Crystal, Case, Theory, Remark, Total cross section for ionization by electron impact at 15 eV [Å²], Total cross section for ionization by electron impact at 20 eV [Å²], Total cross section for ionization by electron impact at 30 eV [Å²], Total cross section for ionization by electron impact at 50 eV [Å²], Total cross section for ionization by electron impact at 70 eV [Å²], Total cross section for ionization by electron impact at 100 eV [Å²]
gaseous IF7, name: iodine heptafluoride, binary-encounter-Bethe (BEB) theory on G0W0 levels//ωB97X-D3(BJ), not checked against measurements, 0.00919, 1.07, 4.50, 8.57, 10.4, 11.4
gaseous NHF2, name: difluoroamine, binary-encounter-Bethe (BEB) theory on G0W0 levels//ωB97X-D3(BJ), not checked against measurements, 0.118, 0.647, 2.01, 3.56, 4.23, 4.55
gaseous RhF6, name: rhodium hexafluoride, binary-encounter-Bethe (BEB) theory on G0W0 levels//ωB97X-D3(BJ), not checked against measurements, 0.0172, 1.41, 4.92, 8.84, 10.6, 11.5
gaseous HNC, name: hydrogen isocyanide, binary-encounter-Bethe (BEB) theory on G0W0 levels//ωB97X-D3(BJ), not checked against measurements, 0.273, 1.09, 2.27, 3.38, 3.69, 3.68